CdSnAsSb (space group Cc), Mg substituting for Cd, 1 in 8 | HSE06 | substitution energy E$_{sub}$ -0.64 eV